compound, space group, functional, N(E) within ~0.4 eV of EF [states/eV per atom]
Zr2AuC, "P2_1/m, no. 11", r²SCAN, 0.557